DFT results

## orthorhombic CdCu2GeSe2S2 (Fmm2, orthorhombic), p-type conduction
HSE06+SOC results
thermoelectric power at 600 K and a carrier density of 1e+18 cm⁻³: 648 uV/K
thermoelectric power at 600 K and a carrier density of 1e+19 cm⁻³: 451 uV/K
thermoelectric power at 600 K and a carrier density of 1e+20 cm⁻³: 266 uV/K
thermoelectric power at 600 K and a carrier density of 1e+21 cm⁻³: 122 uV/K

## monoclinic LuYO4 (Cm, monoclinic), p-type conduction
HSE06+SOC results
thermoelectric power at 600 K and a carrier density of 1e+18 cm⁻³: 780 uV/K
thermoelectric power at 600 K and a carrier density of 1e+19 cm⁻³: 582 uV/K
thermoelectric power at 600 K and a carrier density of 1e+20 cm⁻³: 386 uV/K
thermoelectric power at 600 K and a carrier density of 1e+21 cm⁻³: 206 uV/K

## AgBi3S5 (C2/m), holes
r2SCAN+SOC results
remark: The undoped crystal's own electrons and holes change the coefficient by 10 μV/K or more up to 10¹⁹ per cm³ at 600 K and up to 10²⁰ at 900 K, and the second set's often at heavier doping and lower temperature too. Those values, of which some even have their sign reversed, hang on the gap, and on giving electrons and holes the same relaxation time. r2SCAN usually makes a gap too narrow
thermoelectric power at 600 K and a carrier density of 1e+18 cm⁻³: -2 uV/K

## rhombohedral Sn4GeTe4Se (R3m, rhombohedral), conduction-band electrons
HSE06+SOC results
thermoelectric power at 600 K and a carrier density of 1e+21 cm⁻³: -75 uV/K

## Sc2Zr8O19 (P-4m2), holes
HSE06+SOC results
remark: The holes are so heavy that they may hop rather than move in bands, which the calculation assumes
thermoelectric power at 600 K and a carrier density of 1e+18 cm⁻³: 748 uV/K
thermoelectric power at 600 K and a carrier density of 1e+19 cm⁻³: 549 uV/K
thermoelectric power at 600 K and a carrier density of 1e+20 cm⁻³: 352 uV/K
thermoelectric power at 600 K and a carrier density of 1e+21 cm⁻³: 162 uV/K

## zircon-type VLuO4, p-type conduction
HSE06+SOC results
thermoelectric power at 600 K and a carrier density of 1e+18 cm⁻³: 816 uV/K
thermoelectric power at 600 K and a carrier density of 1e+19 cm⁻³: 618 uV/K
thermoelectric power at 600 K and a carrier density of 1e+20 cm⁻³: 421 uV/K
thermoelectric power at 600 K and a carrier density of 1e+21 cm⁻³: 232 uV/K

## stannite InZn2CuSe4, p-type conduction
HSE06+SOC results
thermoelectric power at 600 K and a carrier density of 1e+18 cm⁻³: 619 uV/K
thermoelectric power at 600 K and a carrier density of 1e+19 cm⁻³: 422 uV/K
thermoelectric power at 600 K and a carrier density of 1e+20 cm⁻³: 238 uV/K
thermoelectric power at 600 K and a carrier density of 1e+21 cm⁻³: 105 uV/K

## LaAuSb (P63/mmc), holes
r2SCAN+SOC results
remark: The undoped crystal's own electrons and holes change the coefficient by 10 μV/K or more up to 10²⁰ per cm³ at 300 K, up to 10²⁰ at 600 K and up to 10²⁰ at 900 K, and the second set's often at heavier doping and lower temperature too. Those values, of which some even have their sign reversed, hang on the overlap, and on giving electrons and holes the same relaxation time. r2SCAN can close a real gap
thermoelectric power at 600 K and a carrier density of 1e+18 cm⁻³: 13 uV/K
thermoelectric power at 600 K and a carrier density of 1e+19 cm⁻³: 17 uV/K
thermoelectric power at 600 K and a carrier density of 1e+20 cm⁻³: 37 uV/K

## triclinic As2Se3 (P-1, triclinic), conduction-band electrons
r2SCAN+SOC results
thermoelectric power at 600 K and a carrier density of 1e+21 cm⁻³: -69 uV/K

## tetragonal Zr-Fe-Pd-Bi compound Zr2FePdBi2 (I-42d, tetragonal), p-type conduction
HSE06+SOC results
thermoelectric power at 600 K and a carrier density of 1e+18 cm⁻³: 757 uV/K
thermoelectric power at 600 K and a carrier density of 1e+19 cm⁻³: 560 uV/K
thermoelectric power at 600 K and a carrier density of 1e+20 cm⁻³: 363 uV/K
thermoelectric power at 600 K and a carrier density of 1e+21 cm⁻³: 181 uV/K

## Cu2TiS3 (C2/m), electrons
r2SCAN+SOC results
remark: The undoped crystal's own electrons and holes change the coefficient by 10 μV/K or more up to 10¹⁹ per cm³ at 600 K and up to 10²⁰ at 900 K, and the second set's often at heavier doping and lower temperature too. Those values, of which some even have their sign reversed, hang on the gap, and on giving electrons and holes the same relaxation time. r2SCAN usually makes a gap too narrow
thermoelectric power at 600 K and a carrier density of 1e+18 cm⁻³: -12 uV/K

## trigonal Sr5Ta4O15 (strontium tantalum oxide) (P-3c1, trigonal), p-type conduction
r2SCAN+SOC results
remark: The holes are so heavy that they may hop rather than move in bands, which the calculation assumes
thermoelectric power at 600 K and a carrier density of 1e+18 cm⁻³: 851 uV/K
thermoelectric power at 600 K and a carrier density of 1e+19 cm⁻³: 653 uV/K
thermoelectric power at 600 K and a carrier density of 1e+20 cm⁻³: 454 uV/K
thermoelectric power at 600 K and a carrier density of 1e+21 cm⁻³: 255 uV/K

## rhombohedral perovskite CeBaO3, conduction-band electrons
HSE06+SOC results
remark: The electrons are so heavy that they may hop rather than move in bands, which the calculation assumes
thermoelectric power at 600 K and a carrier density of 1e+18 cm⁻³: -846 uV/K
thermoelectric power at 600 K and a carrier density of 1e+19 cm⁻³: -648 uV/K
thermoelectric power at 600 K and a carrier density of 1e+20 cm⁻³: -450 uV/K
thermoelectric power at 600 K and a carrier density of 1e+21 cm⁻³: -253 uV/K

## tetragonal Ba-Mg-Sn compound BaMg2Sn2 (P4/nmm, tetragonal), conduction-band electrons
r2SCAN+SOC results
remark: The undoped crystal's own electrons and holes change the coefficient by 10 μV/K or more up to 10²⁰ per cm³ at 300 K, up to 10²⁰ at 600 K and up to 10²¹ at 900 K, and the second set's often at heavier doping and lower temperature too. Those values, of which some even have their sign reversed, hang on the overlap, and on giving electrons and holes the same relaxation time. r2SCAN can close a real gap. HSE06 gives these bands no gap
thermoelectric power at 600 K and a carrier density of 1e+18 cm⁻³: 3 uV/K
thermoelectric power at 600 K and a carrier density of 1e+19 cm⁻³: 3 uV/K
thermoelectric power at 600 K and a carrier density of 1e+20 cm⁻³: 3 uV/K

## SrLu2O4 (Cmcm), holes
HSE06+SOC results
thermoelectric power at 600 K and a carrier density of 1e+18 cm⁻³: 748 uV/K
thermoelectric power at 600 K and a carrier density of 1e+19 cm⁻³: 550 uV/K
thermoelectric power at 600 K and a carrier density of 1e+20 cm⁻³: 353 uV/K
thermoelectric power at 600 K and a carrier density of 1e+21 cm⁻³: 168 uV/K

## orthorhombic AuTe2Cl (Cmcm, orthorhombic), p-type conduction
r2SCAN+SOC results
remark: The undoped crystal's own electrons and holes change the coefficient by 10 μV/K or more up to 10²⁰ per cm³ at 300 K, up to 10²⁰ at 600 K and up to 10²⁰ at 900 K, and the second set's often at heavier doping and lower temperature too. Those values, of which some even have their sign reversed, hang on the overlap, and on giving electrons and holes the same relaxation time. r2SCAN can close a real gap. HSE06 gives these bands no gap
thermoelectric power at 600 K and a carrier density of 1e+18 cm⁻³: -4 uV/K

## rhombohedral Bi2Se3, conduction-band electrons
r2SCAN+SOC results
remark: The undoped crystal's own electrons and holes change the coefficient by 10 μV/K or more up to 10¹⁸ per cm³ at 300 K, up to 10¹⁹ at 600 K and up to 10¹⁹ at 900 K, and the second set's often at heavier doping and lower temperature too. Those values hang on the gap, and on giving electrons and holes the same relaxation time. r2SCAN usually makes a gap too narrow. HSE06 gives these bands a gap of 0.09 eV
thermoelectric power at 600 K and a carrier density of 1e+18 cm⁻³: -54 uV/K

## tetragonal LaSe2 (lanthanum selenide) (P4/nmm, tetragonal), p-type conduction
r2SCAN+SOC results
remark: The undoped crystal's own electrons and holes change the coefficient by 10 μV/K or more up to 10²⁰ per cm³ at 300 K, up to 10²¹ at 600 K and up to 10²¹ at 900 K, and the second set's often at heavier doping and lower temperature too. Those values hang on the overlap, and on giving electrons and holes the same relaxation time. r2SCAN can close a real gap
thermoelectric power at 600 K and a carrier density of 1e+20 cm⁻³: 1 uV/K

## orthorhombic Cs2Pt3Se4 (cesium platinum selenide) (Fmmm, orthorhombic), p-type conduction
HSE06+SOC results
thermoelectric power at 600 K and a carrier density of 1e+18 cm⁻³: 602 uV/K
thermoelectric power at 600 K and a carrier density of 1e+19 cm⁻³: 405 uV/K
thermoelectric power at 600 K and a carrier density of 1e+20 cm⁻³: 221 uV/K
thermoelectric power at 600 K and a carrier density of 1e+21 cm⁻³: 99 uV/K

## orthorhombic Li-Sr-Bi compound LiSrBi (Pnma, orthorhombic), conduction-band electrons
HSE06+SOC results
thermoelectric power at 600 K and a carrier density of 1e+18 cm⁻³: -507 uV/K
thermoelectric power at 600 K and a carrier density of 1e+19 cm⁻³: -388 uV/K
thermoelectric power at 600 K and a carrier density of 1e+20 cm⁻³: -208 uV/K
thermoelectric power at 600 K and a carrier density of 1e+21 cm⁻³: -75 uV/K

## hexagonal SiC (P63mc, hexagonal), conduction-band electrons
HSE06+SOC results
thermoelectric power at 600 K and a carrier density of 1e+18 cm⁻³: -584 uV/K
thermoelectric power at 600 K and a carrier density of 1e+19 cm⁻³: -386 uV/K
thermoelectric power at 600 K and a carrier density of 1e+20 cm⁻³: -199 uV/K
thermoelectric power at 600 K and a carrier density of 1e+21 cm⁻³: -62 uV/K

## orthorhombic CuAlHfS4 (copper aluminum hafnium sulfide) (Imma, orthorhombic), p-type conduction
HSE06+SOC results
thermoelectric power at 600 K and a carrier density of 1e+18 cm⁻³: 652 uV/K
thermoelectric power at 600 K and a carrier density of 1e+19 cm⁻³: 454 uV/K
thermoelectric power at 600 K and a carrier density of 1e+20 cm⁻³: 265 uV/K
thermoelectric power at 600 K and a carrier density of 1e+21 cm⁻³: 101 uV/K

## Co2PdNb4Se12 (C2/m), electrons
r2SCAN+SOC results
remark: The undoped crystal's own electrons and holes change the coefficient by 10 μV/K or more up to 10²⁰ per cm³ at 300 K, up to 10²⁰ at 600 K and up to 10²⁰ at 900 K, and the second set's often at heavier doping and lower temperature too. Those values hang on the overlap, and on giving electrons and holes the same relaxation time. r2SCAN can close a real gap
thermoelectric power at 600 K and a carrier density of 1e+18 cm⁻³: -18 uV/K
thermoelectric power at 600 K and a carrier density of 1e+19 cm⁻³: -18 uV/K
thermoelectric power at 600 K and a carrier density of 1e+20 cm⁻³: -20 uV/K

## hexagonal ZnTe (zinc telluride) (P6422, hexagonal), p-type conduction
HSE06+SOC results
thermoelectric power at 600 K and a carrier density of 1e+21 cm⁻³: 37 uV/K